[PBEsol] rhombohedral SnSb2Te4 (space group R-3m), nanosheet, thickness 1 layer: calculated lowest direct band-gap energy E_dir = 0.741 eV
[HSE06@PBE] Ga2PAs (space group P3m1), (11-20) surface, 7.8 Å film: calculated lowest direct band-gap energy E_dir = 2.404 eV; vs experimental value: GaP0.5As0.5 (alloy, F-43m): smallest direct gap = 2.04 eV (polycrystal, 1e+17 carriers per cm³, 300 K, electroreflectance)
[HSE06@PBE] zirconium dioxide (ZrO2), (010)-oriented film, thickness of about 8 Å, with substitution of the outermost Zr by W: calculated lowest direct band-gap energy E_dir = 2.748 eV
[PBE] cubic mercuric telluride(110) (space group F-43m), slab thickness = 9.2 Å: calculated lowest direct band-gap energy E_dir = 0.665 eV; vs experimental value: bulk HgTe (zincblende, F-43m): band gap = 0.0 eV (298 K, zero-gap, direct)
[HSE06@PBE] 6H-ZnS (space group P63mc), (10-10) surface, 4.4 Å film: calculated lowest direct band-gap energy E_dir = 1.747 eV; vs experimental value: bulk ZnS (6H, P63mc): band gap = 3.84 eV
[HSE06@PBE] diamond cubic Si (space group Fd-3m), (110) surface, 11.6 Å film, hydrogen-capped: calculated lowest direct band-gap energy E_dir = 1.618 eV; vs experimental value: bulk Si (Fd-3m): smallest direct gap = 3.4 eV (300 K)
[r²SCAN+D3(BJ)] wurtzite magnesium telluride: calculated lowest direct band-gap energy E_dir = 3.050 eV; vs experimental value: band gap = 3.49 eV (β, wurtzite, direct)
[PBE] monoclinic ordered In0.2Ga0.4Al0.4As(010) (space group Cm), slab thickness = 4.1 Å: calculated lowest direct band-gap energy E_dir = 1.797 eV
[HSE06@PBE] orthorhombic hafnium orthosilicate (HfSiO4) (space group Cmmm): calculated lowest direct band-gap energy E_dir = 3.819 eV
[PBEsol] monoclinic ordered Hf0.5Zr0.5S2 (space group P2/m), nanosheet, thickness 1 layer: calculated lowest direct band-gap energy E_dir = 1.035 eV
[HSE06@PBE] cubic sodium hexafluorobismuthate (NaBiF6) (space group Fm-3m), (001)-oriented surface, slab thickness = 4.3 Å: calculated lowest direct band-gap energy E_dir = 5.593 eV
[HSE06@PBE] tetragonal ordered Sn0.5Si0.5O2(100) (space group P-42_1m), slab thickness = 4.5 Å: calculated lowest direct band-gap energy E_dir = 4.312 eV
[PBE] vacancy-ordered double perovskite rubidium hexachlorotitanate: calculated lowest direct band-gap energy E_dir = 2.195 eV
[HSE06@PBE] ZrNF (space group P21/c), (001) surface, 5.3 Å film: calculated lowest direct band-gap energy E_dir = 2.322 eV
[HSE03] monoclinic SnGe2Te3 (space group Cm): calculated lowest direct band-gap energy E_dir = 0.462 eV
[HSE06@PBE] monoclinic ordered In0.5Ga0.5Se (space group Cm), nanosheet, 3-layer: calculated lowest direct band-gap energy E_dir = 2.241 eV